{"formula": "La2NiPd4Sb3", "sg": "P-4m2", "case": "121Sb Mössbauer parameters", "xc": "r²SCAN", "average isomer shift relative to InSb [mm/s]": 1.86}
{"formula": "ordered Ca3Sb1.5P0.5", "sg": "P21/c", "case": "121Sb Mössbauer parameters", "xc": "r2SCAN+rVV10", "average isomer shift relative to InSb [mm/s]": 1.32}
{"formula": "SnBiSb2", "sg": "P4/mmm", "case": "121Sb Mössbauer spectrum", "xc": "r2SCAN+rVV10", "average isomer shift relative to InSb [mm/s]": -1.69}
{"formula": "Sr2MnPt4Sb3", "sg": "P-4m2", "case": "121Sb Mössbauer parameters", "xc": "r²SCAN", "average isomer shift relative to InSb [mm/s]": 1.78}
{"formula": "FeNi12Sb3", "sg": "P4/mmm", "case": "121Sb Mössbauer spectrum", "xc": "r²SCAN", "average isomer shift relative to InSb [mm/s]": 3.05}
{"formula": "TaVSb4", "sg": "Cm", "case": "121Sb Mössbauer spectrum", "xc": "r²SCAN", "average isomer shift relative to InSb [mm/s]": 0.00}
{"formula": "Sr2Sb2S5", "sg": "P21/c", "case": "121Sb Mössbauer parameters", "xc": "r2SCAN+rVV10", "average isomer shift relative to InSb [mm/s]": -4.06}
{"formula": "LuCuSb2", "sg": "P4/nmm", "case": "121Sb Mössbauer parameters", "xc": "r²SCAN", "average isomer shift relative to InSb [mm/s]": 0.18}